Computed values

According to r²SCAN, a (11-23) slab of Ta5N6 [P63/mcm] has a vacuum work function of 3.8 eV.

At the PBEsol level, RbOs2O6 [Fd-3m] shows a rigidity modulus of 86 GPa and a Young modulus of 215 GPa.

According to r²SCAN, Ga2LuLaBa2O8 [P21] has a formation enthalpy of -3.0 eV atom⁻¹.

At the r²SCAN level, ordered Hg0.5Cd0.5I2 [P2/m] shows a formation enthalpy of -0.5 eV atom⁻¹.